Simulation summary

ruthenium (0001) surface, bare before adsorption, with 1.3 × 10¹⁴ Br atoms/cm² adsorbed, 0.76 nm² surface cell by r2SCAN+rVV10 (remark: from a provisional projection) -> mean bromine–ruthenium ICOHP for added bromine bound to 3 ruthenium atoms in a face-centered cubic hollow site -1.77 eV, ICOBI_avg(Br–Ru) for fcc-hollow Br adatoms each bound to 3 Ru 0.29